compound	space group	case	functional	DOS near E<sub>F</sub> (about ±0.4 eV) [states/eV per atom]
C<sub>4</sub>MoSiW<sub>2</sub>	P3m1	-2% biaxial strain in the (0001) plane	DFT-HSE06	0.368
CrTa<sub>11</sub>	Cmmm	-	DFT-PBEsol	1.247